Calculated properties

second transition state in the aqueous cleavage of the Si-O bond of Si(OSiH3)2(OH)-OSiH3 (a cluster model of SiO2) by acid hydrolysis with H3O⁺, 3 further explicit waters, etchant at 1 mol/L, associative path; at this point: H transfer by ωB97M-V/SMD//B3LYP-D4 → Wiberg bond order between the central Si and the leaving O 0.46, intrinsic atomic orbital partial charge on the central silicon atom 1.88 e, IAO atomic charge on the departing O atom -0.89 e
third transition state in the aqueous cleavage of the Si-O bond of Si(OH)2(O⁻)-OSiH3 (a cluster model of SiO2 in an alkali) by HF with H3O⁺, 3 further explicit waters, etchant at 1 mol/L, its parts already together, associative path; at this point: Si-O breaks by ωB97M-V/SMD//B3LYP-D4 → Wiberg bond order between the central Si and the leaving O 0.23, intrinsic atomic orbital partial charge on the central silicon atom 1.94 e, IAO atomic charge on the departing O atom -0.86 e
second transition state in the aqueous cleavage of the Si-O bond of Si(OH)3-OPO(OH)2 (a cluster model of phosphosilicate glass) by HF with H3O⁺, 3 further explicit waters, etchant at 1 mol/L, its parts already together, associative path; at this point: H transfer by ωB97M-V/SMD//B3LYP-D4 → Wiberg bond order between the central Si and the leaving O 0.50, intrinsic atomic orbital partial charge on the central silicon atom 1.95 e, IAO atomic charge on the departing O atom -0.98 e
third intermediate in the aqueous cleavage of the Si-O bond of Si(OH)F2-OSiH3 (a cluster model of SiO2) by H2F3⁻, 3 further explicit waters, etchant at 1 mol/L, associative path; at this point: adduct by ωB97M-V/SMD//B3LYP-D4 → Wiberg bond order between the central Si and the leaving O 0.46, intrinsic atomic orbital partial charge on the central silicon atom 1.98 e, IAO atomic charge on the departing O atom -0.93 e
first intermediate in the aqueous cleavage of the Si-O bond of Si(NHSiH3)(OSiH3)(OH)-OSiH3 (a cluster model of silicon oxynitride) by H3PO4, 3 further explicit waters, etchant at 1 mol/L, associative path; at this point: adduct by ωB97M-V/SMD//B3LYP-D4 → Wiberg bond order between the central Si and the leaving O 0.67, intrinsic atomic orbital partial charge on the central silicon atom 1.85 e, IAO atomic charge on the departing O atom -1.01 e
second transition state for cleavage of the Si–O bond in the SiO<sub>2</sub> cluster model SiF<sub>3</sub>-OSiH<sub>3</sub> by H<sub>2</sub>F<sub>3</sub>⁻ in water, 3 further explicit waters, etchant at 1 mol/L, associative path; at this point: Si-F forms and 3 H transfers by ωB97M-V/SMD//B3LYP-D4 → Wiberg bond order between the central Si and the leaving O 0.62, intrinsic atomic orbital partial charge on the central silicon atom 2.03 e, IAO atomic charge on the departing O atom -1.00 e, Wiberg index for the partially formed Si-F bond 0.08
the first intermediate in the aqueous cleavage of the Si-O bond of Si(OH)-O at a bridgehead of the cage Si(OSiH2O)3SiH (a cluster model of SiO2) by acid hydrolysis with H3O⁺, 3 further explicit waters, etchant at 1 mol/L, associative path; at this point: adduct by ωB97M-V/SMD//B3LYP-D4 → Wiberg bond order between the central Si and the leaving O 0.68, intrinsic atomic orbital partial charge on the central silicon atom 1.88 e, IAO atomic charge on the departing O atom -1.01 e
the first transition state in the aqueous cleavage of the Si-O bond of Si(OSiH3)2(OCH3)-OSiH3 (a cluster model of SiO2) by HF, 3 further explicit waters, etchant at 1 mol/L, associative path; at this point: Si-F forms and H transfer by ωB97M-V/SMD//B3LYP-D4 → Wiberg bond order between the central Si and the leaving O 0.72, intrinsic atomic orbital partial charge on the central silicon atom 1.89 e, IAO atomic charge on the departing O atom -1.00 e, Wiberg index for the partially formed Si-F bond 0.23
second transition state in the aqueous cleavage of the Si-O bond of Si(OH)3-OGa(OH)2(H2O) (a cluster model of a silicate of Ga) by H3PO4, 3 further explicit waters, etchant at 1 mol/L, associative path; at this point: Si-O breaks by ωB97M-V/SMD//B3LYP-D4 → Wiberg bond order between the central Si and the leaving O 0.19, intrinsic atomic orbital partial charge on the central silicon atom 1.92 e, IAO atomic charge on the departing O atom -0.85 e
fourth transition state in the aqueous cleavage of the Si-O bond of SiF2-O in the ring SiF2O(SiH2O)4 (a cluster model of SiO2) by F⁻, 3 further explicit waters, etchant at 1 mol/L, associative path; at this point: Si-O breaks by ωB97M-V/SMD//B3LYP-D4 → Wiberg bond order between the central Si and the leaving O 0.04, intrinsic atomic orbital partial charge on the central silicon atom 1.98 e, IAO atomic charge on the departing O atom -0.91 e
second transition state in the aqueous cleavage of the Si-O bond of Si(CH3)3-OSi(OH)3 (a cluster model of a silylated oxide or low-k film) by HF, 3 further explicit waters, etchant at 1 mol/L, associative path; at this point: Si-O breaks and 2 H transfers by ωB97M-V/SMD//B3LYP-D4 → Wiberg bond order between the central Si and the leaving O 0.40, intrinsic atomic orbital partial charge on the central silicon atom 1.54 e, IAO atomic charge on the departing O atom -1.01 e
second transition state in the aqueous cleavage of the Si-O bond of Si(OSi(OH)3)2F-OSi(OH)3 (a cluster model of SiO2) by water (helped by H3PO4), 3 further explicit waters, etchant at 1 mol/L, associative path; at this point: H transfer by ωB97M-V/SMD//B3LYP-D4 → Wiberg bond order between the central Si and the leaving O 0.66, intrinsic atomic orbital partial charge on the central silicon atom 1.92 e, IAO atomic charge on the departing O atom -1.02 e
first transition state for H<sub>2</sub>SO<sub>4</sub>-assisted hydrolysis of the Si–O bond in Si(OH)<sub>2</sub>F-OSiH<sub>3</sub> (SiO<sub>2</sub> cluster model) in aqueous solution, 3 further explicit waters, etchant at 1 mol/L, its parts already together, associative path; at this point: Si-O forms by ωB97M-V/SMD//B3LYP-D4 → Wiberg bond order between the central Si and the leaving O 0.73, intrinsic atomic orbital partial charge on the central silicon atom 1.97 e, IAO atomic charge on the departing O atom -1.02 e, Wiberg index for the partially formed Si-O bond 0.19
first intermediate in the aqueous cleavage of the Si-O bond of Si(OH)F2-OH by HF2⁻, 3 further explicit waters, etchant at 1 mol/L, associative path; at this point: adduct by ωB97M-V/SMD//B3LYP-D4 → Wiberg bond order between the central Si and the leaving O 0.67, intrinsic atomic orbital partial charge on the central silicon atom 2.00 e, IAO atomic charge on the departing O atom -0.89 e
the third transition state in the aqueous cleavage of the Si-O bond of SiF2-O in the ring SiF2O(SiH2O)4 (a cluster model of SiO2) by HF2⁻, 3 further explicit waters, etchant at 1 mol/L, associative path; at this point: H transfer by ωB97M-V/SMD//B3LYP-D4 → Wiberg bond order between the central Si and the leaving O 0.42, intrinsic atomic orbital partial charge on the central silicon atom 1.95 e, IAO atomic charge on the departing O atom -0.90 e
first transition state in the aqueous cleavage of the Si-O bond of Si(OSiH3)F2-OSiH3 (a cluster model of SiO2) by water (helped by F⁻), 3 further explicit waters, etchant at 1 mol/L, associative path; at this point: Si-O forms by ωB97M-V/SMD//B3LYP-D4 → Wiberg bond order between the central Si and the leaving O 0.74, intrinsic atomic orbital partial charge on the central silicon atom 2.01 e, IAO atomic charge on the departing O atom -1.01 e, Wiberg index for the partially formed Si-O bond 0.20
first activated complex formed when an aqueous NH<sub>2</sub>O⁻ ion breaks the silicon–oxygen bond of the SiO<sub>2</sub> model compound Si(OH)<sub>2</sub>F-OSi(OH)<sub>3</sub>, 3 further explicit waters, etchant at 1 mol/L, associative path; at this point: Si-O forms and H transfer by ωB97M-V/SMD//B3LYP-D4 → Wiberg bond order between the central Si and the leaving O 0.70, intrinsic atomic orbital partial charge on the central silicon atom 1.94 e, IAO atomic charge on the departing O atom -1.03 e, Wiberg index for the partially formed Si-O bond 0.21
fourth transition state in the aqueous cleavage of the Si-O bond of SiF3-OSi(OH)3 (a cluster model of SiO2) by water (helped by H3PO4), 3 further explicit waters, etchant at 1 mol/L, associative path; at this point: Si-O breaks by ωB97M-V/SMD//B3LYP-D4 → Wiberg bond order between the central Si and the leaving O 0.06, intrinsic atomic orbital partial charge on the central silicon atom 2.03 e, IAO atomic charge on the departing O atom -0.91 e
second transition state in the aqueous cleavage of the Si-O bond of SiF3-OSiH3 (a cluster model of SiO2) by water (helped by H2PO4⁻), 3 further explicit waters, etchant at 1 mol/L, associative path; at this point: 2 H transfers by ωB97M-V/SMD//B3LYP-D4 → Wiberg bond order between the central Si and the leaving O 0.69, intrinsic atomic orbital partial charge on the central silicon atom 2.01 e, IAO atomic charge on the departing O atom -1.03 e
first activated complex formed when an aqueous OH⁻ ion breaks the silicon–oxygen bond of the SiO<sub>2</sub> model compound Si(OSiH<sub>3</sub>)<sub>2</sub>(OH)-OSiH<sub>3</sub>, 3 further explicit waters, etchant at 1 mol/L, associative path; at this point: Si-O forms and 2 H transfers by ωB97M-V/SMD//B3LYP-D4 → Wiberg bond order between the central Si and the leaving O 0.68, intrinsic atomic orbital partial charge on the central silicon atom 1.86 e, IAO atomic charge on the departing O atom -1.01 e, Wiberg index for the partially formed Si-O bond 0.30
second intermediate along the reaction coordinate for Si–O cleavage by H<sub>2</sub>PO<sub>4</sub>⁻ in water (SiO<sub>2</sub> modeled as a Si(OSiH<sub>3</sub>)F<sub>2</sub>-OSiH<sub>3</sub> cluster), 3 further explicit waters, etchant at 1 mol/L, associative path; at this point: adduct by ωB97M-V/SMD//B3LYP-D4 → Wiberg bond order between the central Si and the leaving O 0.58, intrinsic atomic orbital partial charge on the central silicon atom 1.89 e, IAO atomic charge on the departing O atom -1.02 e
third transition state in the aqueous cleavage of the Si-O bond of SiF3-OSi(OH)3 (a cluster model of SiO2) by HF with H3O⁺, 3 further explicit waters, etchant at 1 mol/L, its parts already together, associative path; at this point: H transfer by ωB97M-V/SMD//B3LYP-D4 → Wiberg bond order between the central Si and the leaving O 0.43, intrinsic atomic orbital partial charge on the central silicon atom 2.00 e, IAO atomic charge on the departing O atom -0.91 e
second intermediate in the aqueous cleavage of the Si-O bond of Si(OH)-O at a corner of the cage Si4O6, whose other corners bear H (a cluster model of SiO2) by water, 3 further explicit waters, in pure water, associative path; at this point: adduct by ωB97M-V/SMD//B3LYP-D4 → Wiberg bond order between the central Si and the leaving O 0.53, intrinsic atomic orbital partial charge on the central silicon atom 1.86 e, IAO atomic charge on the departing O atom -1.03 e
second intermediate in the aqueous cleavage of the Si-O bond of Si(OSiH3)2(OH)-OSiH3 (a cluster model of SiO2) by H2O2 (keeping its O-O bond), 3 further explicit waters, etchant at 1 mol/L, associative path; at this point: adduct by ωB97M-V/SMD//B3LYP-D4 → Wiberg bond order between the central Si and the leaving O 0.35, intrinsic atomic orbital partial charge on the central silicon atom 1.87 e, IAO atomic charge on the departing O atom -0.84 e